DFT results

| compound | space group | system | theory | remark | result |
|---|---|---|---|---|---|
| InGeSe3 | R-3 | temperature: 300 | Boltzmann equation in r2SCAN+rVV10 | - | average lattice thermal conductivity at 300 K (r2SCAN) 3.52 W/m·K; lowest principal lattice thermal conductivity at 300 K from the phonon Boltzmann equation with r2SCAN force constants 1.20 W/m·K; κ$_{L}$,max/κ$_{L}$,min at 300 K (r2SCAN, BTE) 3.91; average relative linewidth ⟨Γ/ω⟩ at 300 K from the r2SCAN phonon Boltzmann equation 1.84 %; r2SCAN BTE coherent share of κ$_{lat}$ at 300 K 3.32 % |
| Zn$_{3}$MgO$_{4}$ | Pmn2$_{1}$ | temperature: 300 | Boltzmann equation in r2SCAN | - | average lattice thermal conductivity at 300 K (r2SCAN) 27.56 W/m·K; lowest principal lattice thermal conductivity at 300 K from the phonon Boltzmann equation with r2SCAN force constants 26.12 W/m·K; κ$_{L}$,max/κ$_{L}$,min at 300 K (r2SCAN, BTE) 1.16; average relative linewidth ⟨Γ/ω⟩ at 300 K from the r2SCAN phonon Boltzmann equation 1.02 %; r2SCAN BTE coherent share of κ$_{lat}$ at 300 K 1.00 % |
| HfZn$_{2}$O$_{4}$ | P4$_{1}$22 | temperature: 300 | Boltzmann equation in r2SCAN | - | average lattice thermal conductivity at 300 K (r2SCAN) 4.07 W/m·K; lowest principal lattice thermal conductivity at 300 K from the phonon Boltzmann equation with r2SCAN force constants 3.93 W/m·K; κ$_{L}$,max/κ$_{L}$,min at 300 K (r2SCAN, BTE) 1.10; average relative linewidth ⟨Γ/ω⟩ at 300 K from the r2SCAN phonon Boltzmann equation 3.70 %; r2SCAN BTE coherent share of κ$_{lat}$ at 300 K 13.16 % |
| TiHf$_{2}$O$_{6}$ | Pbcn | temperature: 300 | Boltzmann equation in r2SCAN | - | average lattice thermal conductivity at 300 K (r2SCAN) 3.82 W/m·K; lowest principal lattice thermal conductivity at 300 K from the phonon Boltzmann equation with r2SCAN force constants 2.61 W/m·K; κ$_{L}$,max/κ$_{L}$,min at 300 K (r2SCAN, BTE) 1.71; r2SCAN average phonon linewidth-to-frequency ratio at 300 K 2.2 %; r2SCAN BTE coherent share of κ$_{lat}$ at 300 K 15.73 % |
| Zn$_{4}$CdTe$_{5}$ | I$\bar{4}$ | temperature: 300 | Boltzmann equation in r2SCAN | - | average lattice thermal conductivity at 300 K (r2SCAN) 8 W/m·K; lowest principal lattice thermal conductivity at 300 K from the phonon Boltzmann equation with r2SCAN force constants 7.52 W/m·K; κ$_{L}$,max/κ$_{L}$,min at 300 K (r2SCAN, BTE) 1.10; average relative linewidth ⟨Γ/ω⟩ at 300 K from the r2SCAN phonon Boltzmann equation 1.09 %; r2SCAN BTE coherent share of κ$_{lat}$ at 300 K 1.40 % |
| Sr2PdO3 | C2/c | temperature: 300 | Boltzmann equation in r2SCAN | - | average lattice thermal conductivity at 300 K (r2SCAN) 2.07 W/m·K; lowest principal lattice thermal conductivity at 300 K from the phonon Boltzmann equation with r2SCAN force constants 1.84 W/m·K; κ$_{L}$,max/κ$_{L}$,min at 300 K (r2SCAN, BTE) 1.25; average relative linewidth ⟨Γ/ω⟩ at 300 K from the r2SCAN phonon Boltzmann equation 5.48 %; r2SCAN BTE coherent share of κ$_{lat}$ at 300 K 18.69 % |
| BeZnSi$_{2}$N$_{4}$ | Pc | temperature: 300 | Boltzmann equation in r2SCAN | - | average lattice thermal conductivity at 300 K (r2SCAN) 36.84 W/m·K; lowest principal lattice thermal conductivity at 300 K from the phonon Boltzmann equation with r2SCAN force constants 34.04 W/m·K; κ$_{L}$,max/κ$_{L}$,min at 300 K (r2SCAN, BTE) 1.18; average relative linewidth ⟨Γ/ω⟩ at 300 K from the r2SCAN phonon Boltzmann equation 0.44 %; r2SCAN BTE coherent share of κ$_{lat}$ at 300 K 0.53 % |
| In$_{2}$SrAs$_{2}$ | R$\bar{3}$m | temperature: 300 | Boltzmann equation in r2SCAN | without scattering by electrons | average lattice thermal conductivity at 300 K (r2SCAN) 5.78 W/m·K; lowest principal lattice thermal conductivity at 300 K from the phonon Boltzmann equation with r2SCAN force constants 5.21 W/m·K; κ$_{L}$,max/κ$_{L}$,min at 300 K (r2SCAN, BTE) 1.17 |
| ZnCdGe$_{2}$P$_{4}$ | P2$_{1}$2$_{1}$2 | temperature: 300 | Boltzmann equation in r2SCAN | - | average lattice thermal conductivity at 300 K (r2SCAN) 15.0 W/m·K; lowest principal lattice thermal conductivity at 300 K from the phonon Boltzmann equation with r2SCAN force constants 14.66 W/m·K; κ$_{L}$,max/κ$_{L}$,min at 300 K (r2SCAN, BTE) 1.06; average relative linewidth ⟨Γ/ω⟩ at 300 K from the r2SCAN phonon Boltzmann equation 0.68 % |
| BeZn$_{3}$S$_{4}$ | I$\bar{4}$2m | temperature: 300 | Boltzmann equation in r2SCAN | - | average lattice thermal conductivity at 300 K (r2SCAN) 19.0 W/m·K; lowest principal lattice thermal conductivity at 300 K from the phonon Boltzmann equation with r2SCAN force constants 18.58 W/m·K; κ$_{L}$,max/κ$_{L}$,min at 300 K (r2SCAN, BTE) 1.06; average relative linewidth ⟨Γ/ω⟩ at 300 K from the r2SCAN phonon Boltzmann equation 0.75 %; r2SCAN BTE coherent share of κ$_{lat}$ at 300 K 0.55 % |
| Al$_{2}$MgSiN$_{4}$ | Pmn2$_{1}$ | temperature: 300 | Boltzmann equation in r2SCAN | - | average lattice thermal conductivity at 300 K (r2SCAN) 101.38 W/m·K; lowest principal lattice thermal conductivity at 300 K from the phonon Boltzmann equation with r2SCAN force constants 97.24 W/m·K; κ$_{L}$,max/κ$_{L}$,min at 300 K (r2SCAN, BTE) 1.08; average relative linewidth ⟨Γ/ω⟩ at 300 K from the r2SCAN phonon Boltzmann equation 0.29 %; r2SCAN BTE coherent share of κ$_{lat}$ at 300 K 0.27 % |
| LiGe$_{3}$SbTe$_{5}$ | Cm | temperature: 300 | Boltzmann equation in r2SCAN | - | average lattice thermal conductivity at 300 K (r2SCAN) 0.739 W/m·K; lowest principal lattice thermal conductivity at 300 K from the phonon Boltzmann equation with r2SCAN force constants 0.42 W/m·K; κ$_{L}$,max/κ$_{L}$,min at 300 K (r2SCAN, BTE) 2.38; average relative linewidth ⟨Γ/ω⟩ at 300 K from the r2SCAN phonon Boltzmann equation 7.32 %; r2SCAN BTE coherent share of κ$_{lat}$ at 300 K 29.46 % |
| AlGa$_{3}$N$_{4}$ | Pmn2$_{1}$ | temperature: 300 | Boltzmann equation in r2SCAN | - | average lattice thermal conductivity at 300 K (r2SCAN) 131.5 W/m·K; lowest principal lattice thermal conductivity at 300 K from the phonon Boltzmann equation with r2SCAN force constants 129.15 W/m·K; κ$_{L}$,max/κ$_{L}$,min at 300 K (r2SCAN, BTE) 1.05; average relative linewidth ⟨Γ/ω⟩ at 300 K from the r2SCAN phonon Boltzmann equation 0.34 %; r2SCAN BTE coherent share of κ$_{lat}$ at 300 K 0.15 % |